First-principles data

Pt3Sn4 (space group C2/m) by DFT (r2SCAN) => mean interatomic distance between platinum and its 8 nearest neighbouring atoms 2.810 angstrom